r²SCAN+rVV10 run on C3H3ClN2O3 (P21/m) (remark: doubtful) finished: hole mass (harmonic mean over directions) = 3.348 m_e
r²SCAN+D3(BJ) run on C12H10Cl2HgN2O4 (P-1), -3% biaxial strain in the (001) plane (remark: doubtful) finished: hole mass (harmonic mean over directions) = 1.925 m_e
mTASK run on K4Na2SbBi (P-6m2) finished: hole mass (harmonic mean over directions) = 0.975 m_e
r²SCAN+D3(BJ)-ATM run on C6H14N4O4Se2 (P-1) (remark: doubtful) finished: hole mass (harmonic mean over directions) = 1.968 m_e